Computed values

crystal & space group & case & theory & remark & result \\
\hline
W3GeSi5 & Fmm2 & (010) surface, 20.5 Å film & DFT-LDA & - & electron work function 4.5 eV \\
InSc$_2$Y$_3$N$_6$ & - & (010) thin film, about 7 Å thick ({110} on the underlying tetragonal axes) & HSE06 hybrid DFT & - & electron affinity χ 2.1 eV \\
VTiTe$_4$ & P2/m & two-dimensional crystal, 2 layers & rVV10 & - & net magnetic moment μ 0.2 μB per atom \\
ordered In$_{0.2}$Ga$_{0.2}$Al$_{0.6}$P$_{0.4}$As$_{0.6}$ & Cm & - & RPBE+D3 & doubtful: it includes the strain energy of another functional's geometry & energy of mixing ΔE$_{mix}$ (reference states: Ga$_2$Al$_3$P$_2$As$_3$ and In$_2$Al$_3$P$_2$As$_3$, both in space group Cm) -0.608 meV per atom \\